MnFeTe2 (space group P-3m1) by DFT-PBEsol => lattice constant a 4.070 Å, lattice constant c 5.213 Å, density 8.127 g/cm³, mean distance to the nearest neighbour 2.617 Å, shortest distance from Mn to its first shell of neighbours 2.606 Å, longest distance from Mn to its first shell of neighbours 2.750 Å
S5 Sn2 Te3 Ti2 (space group Pm) by PBE+D3(BJ) => lattice constant a 6.489 Å, lattice constant b 3.623 Å, lattice constant c 12.12 Å, density 5.107 g/cm³, mean distance to the nearest neighbour 2.555 Å, β of the conventional cell 90.22 °
F5 Ni2 Rb1 (space group Imma) by PBE+U => lattice constant a 6.274 Å, lattice constant b 7.429 Å, lattice constant c 10.57 Å
Hf2 Nb1 O8 V1 (space group Cmm2), -2% uniaxial strain along [100] by DFT-PBEsol => lattice constant a 6.543 Å, lattice constant b 6.709 Å, lattice constant c 6.259 Å, density 7.601 g/cm³, mean distance to the nearest neighbour 1.987 Å, shortest distance from O to its first shell of neighbours 1.937 Å
In4 S1 Se1 Te2 (space group P3m1), P3m1 order with 0% unlike pairs by PBE+D3(BJ) => lattice constant a 4.155 Å, lattice constant c 16.71 Å, density 5.487 g/cm³, mean distance to the nearest neighbour 2.726 Å
sphalerite-type cadmium selenide by DFT (LDA) => lattice constant a 6.016 Å, density 5.837 g/cm³, mean distance to the nearest neighbour 2.605 Å, shortest distance from Se to its first shell of neighbours 2.605 Å, longest distance from Se to its first shell of neighbours 2.605 Å [observed: a = 6.05 Å (cubic, 300 K), density = 5.674 g/cm³ (sphalerite)]
rutile (titania), +1% biaxial strain in the (001) plane by DFT-PBEsol => lattice constant a 4.640 Å, lattice constant c 2.922 Å, density 4.216 g/cm³, mean distance to the nearest neighbour 1.942 Å, shortest distance from Ti to its first shell of neighbours 1.942 Å, longest distance from Ti to its first shell of neighbours 2.001 Å [observed: unstrained TiO2 (rutile, P42/mnm): a = 4.593, c = 2.961 Å, density = 4.26 g/cm³ (white pigment)]
Mo2 S7 Se1 W2 (space group Pm), -1% biaxial strain in the (001) plane by PBE+D3(BJ) => lattice constant a 5.435 Å, lattice constant b 3.138 Å, lattice constant c 12.33 Å, density 6.890 g/cm³, mean distance to the nearest neighbour 2.406 Å, shortest distance from Se to its first shell of neighbours 2.513 Å
Cr7 Mo1 N8 (space group Cm), +1.5% biaxial strain in the (001) plane by DFT-PBE (remark: doubtful) => lattice constant a 9.644 Å, lattice constant b 5.570 Å, lattice constant c 5.132 Å, density 6.892 g/cm³, mean distance to the nearest neighbour 1.987 Å, shortest distance from Mo to its first shell of neighbours 2.050 Å
Ge1 O8 Si2 Sn1 (space group Pmmm) by DFT-PBEsol => lattice constant a 2.868 Å, lattice constant b 6.192 Å, lattice constant c 6.298 Å, density 5.576 g/cm³, mean distance to the nearest neighbour 1.826 Å
Bi1 Hf1 Li1 O6 Ti1 (space group F$\bar{4}$3m), at 9 GPa by DFT (r2SCAN) => lattice constant a 7.804 Å, density 7.522 g/cm³, mean distance to the nearest neighbour 2.083 Å
F5 Fe4 O3 (space group Cmcm) by PBE+U => lattice constant a 7.019 Å, lattice constant b 6.472 Å, lattice constant c 12.33 Å
Pb2LaTaO6 (space group C2/m) by DFT-PBEsol => lattice constant a 10.04 Å, lattice constant b 5.892 Å, lattice constant c 6.188 Å, density 9.036 g/cm³, mean distance to the nearest neighbour 2.128 Å, β of the conventional cell 123.5 °
Ag2As2S3Te3 (space group Cm), +0.5% biaxial strain in the (001) plane by DFT-PBE => lattice constant a 10.97 Å, lattice constant b 8.309 Å, lattice constant c 8.469 Å, density 4.542 g/cm³, mean distance to the nearest neighbour 2.478 Å, shortest distance from Ag to its first shell of neighbours 2.580 Å
Al1 As5 Ga5 Sb1 (space group P3m1) by DFT-PBEsol => lattice constant a 4.046 Å, lattice constant c 20.03 Å, density 5.099 g/cm³, mean distance to the nearest neighbour 2.471 Å
ZrTiO$_{4}$ (zirconium titanate) (space group Cm), +1% biaxial strain in the (001) plane by DFT-PBEsol => lattice constant a 12.78 Å, lattice constant b 3.933 Å, lattice constant c 9.007 Å, density 4.210 g/cm³, mean distance to the nearest neighbour 1.898 Å, shortest distance from O to its first shell of neighbours 1.757 Å [observed: unstrained ZrTiO4 (orthorhombic, Pbcn): density = 5.06 g/cm³]